Calculations on PbSnSeTe in C2, #5 with PET-OMat-S (machine-learned potential) yield an energy of mixing from Pb2SeTe and Sn2SeTe in the Pmm2 structure of 1.502 meV/atom.